DFT results

[r²SCAN] HfNi in P21/m: lowest optical phonon at the zone centre (negative if imaginary) = 93.30 cm⁻¹